First-principles data

Within DFT-r2SCAN, Ge on Zr's site next to Y on Zr's site in monoclinic ZrO2 (P21/c) (charge -1, atom: Y with 7 O at 2.17 to 2.40 Å, part of the defect) is found to have a ground-state partial charge on yttrium from Bader analysis of 2.24 e.